When HfZrTiSe6 [Cm] is calculated with SevenNet-0 (machine-learned potential) (remark: doubtful: it includes the strain energy of another functional's geometry), the formation energy per atom is -1.25 eV per atom.
When a neutral H interstitial in Mg2Ga2S5 [P-3m1] (36-atom cell, from the pure elements) is calculated with MACE-MPA-0+D3(BJ) (machine-learned potential), the formation enthalpy is 0.30 eV.
When ordered Hf3Co2Si1.5Ge1.5 [Amm2, no. 38] is calculated with SevenNet-0 (machine-learned potential), the bulk modulus K is 165 GPa.
When a neutral interstitial H atom (H(i)) in rubidium manganese vanadium bromide (RbMnVBr6) [P312, no. 149] (27-atom supercell) is calculated with HSE03, the net magnetic moment of the simulation cell (spin only) is 22 Bohr magnetons and the maximum spin magnetic moment on a single atom is 4.641 Bohr magnetons.
We ran GGA-PBEsol on Cl incorporated on the F sublattice (ClF) in silver trifluoride [Im-3, no. 204] (substitution level 1/24) and found that its DOS within ~0.4 eV of E_F is 0.304 states/eV per atom.
We ran LDA+SOC on the (11-20) surface of ScCrAs2 [R-3m] (3.8 Å film) and found that its work function φ is 4.43 eV.
When ordered Sn0.6Si0.4 [Imma, no. 74] is calculated with DFT-LDA, the computed energy gap is 0.00 eV.
We ran r2SCAN+SOC on a (001) slab of hafnium tantalum nitride (Hf4TaN4) [I4/m, no. 87] (film thickness 6.8 Å) and found that its surface energy is 1.78 J/m^2.
When a USbS(100) slab [P4/nmm, no. 129] (film thickness 8.0 Å) is calculated with DFT-LDA, the magnetic moment per atom is 0.75 μB per atom.
When a neutral Ni vacancy in Sr2NiCuSb2 [P-6m2] (24-atom cell) is calculated with HSE06 hybrid DFT (remark: doubtful), the DOS within ~0.4 eV of E_F is 0.242 states/eV per atom.
When a neutral Ta vacancy (VTa) (site 1 of 2) in lanthanum aluminum tantalum oxide (LaAlTa2O8) [Cm, no. 8] (24-atom supercell) is calculated with GGA-PBEsol, the maximum spin magnetic moment on a single atom is 0.639 Bohr magnetons.
When a (100) slab of Ca-Pt-Cu-Ga compound CaPtCuGa2 [I-4m2, no. 119] (film thickness 8.2 Å) is calculated with GGA-PBEsol, the work function φ is 3.71 eV.